formula	space group	system	theory	volume [Å³ per atom]
BaSr2MgTe4	#74	-	SevenNet-l3i5 (machine-learned potential)	37
Cu9AuSn2	#123	-	r²SCAN	14
CeAsSb	#129	-	r²SCAN	26
In4Al3P5As2	R3m	+2% uniaxial strain along [11-20]	PBEsol	24